First-principles data

r2SCAN run on Ca3Ag3Ga8 in Immm, (011) surface finished: γ_surf = 0.95 J/m^2
HSE06 run on cadmium beryllium sulfide Cd₃BeS₄ in I-42m, No. 121 finished: theoretical lowest direct bandgap = 2.70 eV, theoretical Eg^SOC = 2.67 eV, ρ_calc = 4.46 g/cm³, energy relative to the most stable decomposition products = 38 meV/atom